Computed values

formula	symmetry	case	functional	remark	result
Pb3GeO6	R-3	on the lattice of Pb3SnO6	DFT (PBEsol)	doubtful	orientationally averaged electronic relative permittivity ε<sub>r</sub>,∞ 12.49; direction-averaged n(0) 3.535
KBa2BiO5	Immm	-2% biaxial strain in the (010) plane	r2SCAN meta-GGA	-	orientationally averaged electronic relative permittivity ε<sub>r</sub>,∞ 3.896; direction-averaged n(0) 1.974
Ruddlesden-Popper Ba2SnO4	I4/mmm	-1% uniaxial strain along [110]	AM05	-	orientationally averaged electronic relative permittivity ε<sub>r</sub>,∞ 4.261; direction-averaged n(0) 2.064
HInO<sub>3</sub>Sr<sub>2</sub>	I4mm, no. 107	-	r2SCAN+D3(BJ)	-	orientationally averaged electronic relative permittivity ε<sub>r</sub>,∞ 3.770; direction-averaged n(0) 1.942; optical birefringence (extraordinary minus ordinary) 0.015
MgIn<sub>2</sub>Se<sub>4</sub> (magnesium indium selenide)	I-4, no. 82	-	r2SCAN+D3(BJ)	-	orientationally averaged electronic relative permittivity ε<sub>r</sub>,∞ 5.849; direction-averaged n(0) 2.418
Ge<sub>2</sub>SiSnTe<sub>8</sub>	P-4, no. 81	-	r2SCAN+D3(BJ)-ATM	doubtful	orientationally averaged electronic relative permittivity ε<sub>r</sub>,∞ 9.399; direction-averaged n(0) 3.066
AuBeLiZr	F-43m, no. 216	-	DFT (PBEsol)	doubtful	orientationally averaged electronic relative permittivity ε<sub>r</sub>,∞ 19.67; direction-averaged n(0) 4.436
BiCdI<sub>6</sub>Rb	P312, no. 149	-	r2SCAN+D3(BJ)-ATM	-	orientationally averaged electronic relative permittivity ε<sub>r</sub>,∞ 4.047; direction-averaged n(0) 2.012; optical birefringence (extraordinary minus ordinary) -0.261
CdSeTe<sub>3</sub>Zn<sub>3</sub>	Amm2, no. 38	(010)-plane biaxial strain: +1%, cell clamped out of plane	DFT (PBEsol)	doubtful	orientationally averaged electronic relative permittivity ε<sub>r</sub>,∞ 8.906; direction-averaged n(0) 2.984
Cd<sub>2</sub>HgS<sub>6</sub>Zn<sub>3</sub>	P3m1, no. 156	-2% isotropic strain within the (10-10) plane	DFT (PBEsol)	doubtful	orientationally averaged electronic relative permittivity ε<sub>r</sub>,∞ 6.854; direction-averaged n(0) 2.618
H<sub>2</sub>Rb<sub>2</sub>S	C2/c, no. 15	-	r2SCAN+D3(BJ)	-	orientationally averaged electronic relative permittivity ε<sub>r</sub>,∞ 3.117; direction-averaged n(0) 1.765
Ba4SnSiS8	Pm	-	DFT (PBEsol)	-	orientationally averaged electronic relative permittivity ε<sub>r</sub>,∞ 5.218; direction-averaged n(0) 2.284
N<sub>3</sub>Sr<sub>3</sub>Ta	Cmcm, no. 63	-	DFT (PBEsol)	doubtful	orientationally averaged electronic relative permittivity ε<sub>r</sub>,∞ 7.436; direction-averaged n(0) 2.727
O<sub>12</sub>Sc<sub>2</sub>WY<sub>4</sub>	P1, no. 1	-	DFT (PBEsol)	-	orientationally averaged electronic relative permittivity ε<sub>r</sub>,∞ 4.791; direction-averaged n(0) 2.189
MgGa2HfO6	R3	-2.4% uniaxial strain along [11-20]	r2SCAN+D3(BJ)-ATM	-	orientationally averaged electronic relative permittivity ε<sub>r</sub>,∞ 3.924; direction-averaged n(0) 1.981
InGaScP3	P63mc	on the lattice of InGaAlP3	DFT (PBEsol)	doubtful	orientationally averaged electronic relative permittivity ε<sub>r</sub>,∞ 10.40; direction-averaged n(0) 3.225